r2SCAN+rVV10 run on Si(100) 2×1 with both atoms of every dimer bearing one H, etch step (*Si)2(*SiH)SiH + H(g) → (*Si)2SiH2 + *SiH• (H• breaking the Si-Si dimer bond), 1.18 nm² supercell finished: zero-point correction to the reaction energy (from the separated reactants to the product) = 0.17 eV
r2SCAN+rVV10 run on adsorbate-free Si(001)-(2×1) strained biaxially by −3.0% in the surface plane, reaction Ga (adatom) + Si (top layer) → Ga (top layer) + Si (adatom) (an adatom's exchange into the top layer), 2.22 nm² supercell (remark: a bare dimer is flat rather than buckled in some state) finished: zero-point correction to the reaction energy = -0.01 eV